{"formula": "LaCuIn3", "sg": "I4mm", "case": "(100) surface, 4.5 Å film", "xc": "DFT (r2SCAN)", "average nearest-neighbour interatomic distance [angstrom]": 2.765, "vertical distance between the film's topmost and bottommost nuclei [angstrom]": 2.829, "min. internuclear distance [angstrom]": 2.625}